{"formula": "Th2CeO6", "sg": "Immm", "case": "(001) surface, 5.8 Å thick film", "xc": "DFT-r2SCAN", "ionization potential [eV]": 4.25}
{"formula": "Ge5Si2C", "sg": "P3m1", "case": "(11-20) surface, 9.4 Å thick film", "xc": "DFT (LDA)", "ionization potential [eV]": 4.78}
{"formula": "r-boron nitride", "sg": "R3m", "case": "free-standing 2D crystal, 2 layers thick", "xc": "TPSS", "remark": "doubtful", "ionization potential [eV]": 5.70}
{"formula": "wurtzite indium(III) nitride", "sg": "P6_3mc", "case": "(11-20) surface, 7.1 Å thick film", "xc": "DFT-r2SCAN", "ionization potential [eV]": 5.46}
{"formula": "PbCdSnTe3", "sg": "P3m1", "case": "(11-20) surface, 6.6 Å thick film", "xc": "DFT-PBEsol", "remark": "doubtful: the cell's symmetry or starting geometry may have kept it from a lower structure", "ionization potential [eV]": 4.63}
{"formula": "Bi2O2Se (bismuth oxyselenide)", "sg": "I4/mmm", "case": "(101) surface, 7.4 Å thick film", "xc": "DFT-PBE", "ionization potential [eV]": 4.66, "measured": "Bi2O2Se (I4/mmm): ionisation energy 5.1 eV (n-type, valence band level)"}
{"formula": "HfOTe", "sg": "P3m1", "case": "(11-20) surface, 8.8 Å film", "xc": "DFT-PBEsol", "ionization potential [eV]": 5.55}
{"formula": "SnBiSbTe4", "sg": "R3m", "case": "free-standing 2D crystal, 2 layers thick", "xc": "DFT-HSE06", "remark": "doubtful", "ionization potential [eV]": 5.03}
{"formula": "BeZnO2", "sg": "P3m1", "case": "(11-20) surface, 5.9 Å thick film", "xc": "optB86b-vdW", "ionization potential [eV]": 6.33}
{"formula": "Ga3Al2AsSb4", "sg": "Cm", "case": "(010) surface, 8.6 Å thick film", "xc": "SCAN", "ionization potential [eV]": 4.88}
{"formula": "HfZrS3Te", "case": "free-standing 2D crystal", "xc": "DFT-r2SCAN", "ionization potential [eV]": 5.27}
{"formula": "ordered NbAs0.5P0.5", "sg": "Imm2", "case": "(010) surface, 3.4 Å thick film", "xc": "DFT-PBE", "ionization potential [eV]": 4.85}
{"formula": "In2Te5 (diindium pentatelluride)", "sg": "I4/m", "case": "(100) surface, 8.0 Å thick film", "xc": "PBE+D3(BJ)", "ionization potential [eV]": 5.07}
{"formula": "CdZn2S2Se", "sg": "I-4m2", "case": "(100) surface, 5.9 Å thick film", "xc": "DFT-r2SCAN", "ionization potential [eV]": 5.94}
{"formula": "Bi4InSbTe9", "sg": "Cm", "case": "sheet, 2 layers", "xc": "vdW-DF-cx", "remark": "doubtful", "ionization potential [eV]": 5.11}
{"formula": "SiS2", "sg": "P21/c", "case": "sheet, 2 layers", "xc": "PBE+D3(BJ)", "ionization potential [eV]": 6.45}
{"formula": "Mo2S3Se", "sg": "Pm", "case": "sheet, 1 layer", "xc": "DFT (LDA)", "ionization potential [eV]": 5.97}
{"formula": "Sb2S3", "sg": "R-3m", "case": "sheet, 3 layers", "xc": "DFT-PBE", "ionization potential [eV]": 5.52}
{"formula": "Ge2Sb2Te5", "sg": "Cm", "case": "(010) surface, 12.0 Å film", "xc": "AM05", "ionization potential [eV]": 4.44}
{"formula": "NbS2I2", "case": "Te substituting for I in a sheet, 8.33% Te", "xc": "DFT (LDA)", "ionization potential [eV]": 5.57}
{"formula": "MgZn3O4", "sg": "R3m", "case": "(11-20) surface, 4.8 Å film", "xc": "HSEsol", "ionization potential [eV]": 6.73}
{"formula": "sinoite (disilicon dinitride oxide)", "case": "(010) surface, 8.3 Å thick film", "xc": "DFT-r2SCAN", "ionization potential [eV]": 6.76}
{"formula": "SnGeSi4", "sg": "Imm2", "case": "(010) surface, 12.0 Å thick hydrogen-passivated film", "xc": "DFT-r2SCAN", "ionization potential [eV]": 4.24}
{"formula": "BeCdSn2P4", "sg": "I-4", "case": "(100) surface, 11.3 Å thick film", "xc": "HSE06@PBE", "ionization potential [eV]": 5.21}
{"formula": "MgZn2S2Se", "sg": "I-4m2", "case": "(100) surface, 6.0 Å thick film", "xc": "HSE06@PBE", "ionization potential [eV]": 6.49}
{"formula": "Ga2Al3As5", "sg": "Imm2", "case": "(100) surface, 4.1 Å film", "xc": "PBE0@PBE", "ionization potential [eV]": 6.26}
{"formula": "AgInGe2O6", "sg": "R-3", "case": "(11-20) surface, 10.4 Å thick film", "xc": "LAK", "ionization potential [eV]": 7.19}
{"formula": "CsCNS", "sg": "Pnma", "case": "(100) surface, 8.2 Å thick film", "xc": "DFT-PBE", "ionization potential [eV]": 5.44}
{"formula": "ordered Hg0.5Zn0.5S", "sg": "P3m1", "case": "(11-20) surface, 7.9 Å thick film", "xc": "DFT-PBEsol", "ionization potential [eV]": 5.92}
{"formula": "C (carbon)", "sg": "Fd-3m", "case": "(110) surface, 6.3 Å thick hydrogen-passivated film", "xc": "DFT-PBE", "ionization potential [eV]": 3.32}
{"formula": "LiAuI4", "sg": "P21/c", "case": "sheet, 1 layer", "xc": "r2SCAN+D3(BJ)", "ionization potential [eV]": 6.46}
{"formula": "Hf2ZrS6", "case": "free-standing 2D crystal", "xc": "DFT-r2SCAN", "ionization potential [eV]": 6.64}